At the DFT-r2SCAN level, Bi4CdO9 (P2/c) shows a lattice thermal conductivity in its best direction at 300 K by the Boltzmann equation in r2SCAN of 1.47 W/(m K). At the r2SCAN+rVV10, with independent particles level, Bi3HgLi4 (P4/mmm) shows a film's extinction coefficient k at 193 nm of 2.16 and a film's refractive index n at 193 nm of 1.01. According to DFT-r2SCAN, a (31-2) slab of O6RuSr2Ta (C2/m) has a surface energy of 1.50 J/m². According to Boltzmann equation in r2SCAN, Cd2MgTe3 (Imm2) (temperature: 300) has a mean lattice thermal conductivity in r2SCAN at 300 K of 4.97 W/(m K), a lattice thermal conductivity in its worst direction at 300 K by the Boltzmann equation in r2SCAN of 4.68 W/(m K), a ratio of the best direction's lattice thermal conductivity to the worst's at 300 K by the Boltzmann equation in r2SCAN of 1.14, a mean width of the phonons, as a share of their frequency, at 300 K by the Boltzmann equation in r2SCAN of 1.57 % and a share of the lattice thermal conductivity that is tunnelling between modes at 300 K by the Boltzmann equation in r2SCAN of 1.50 %.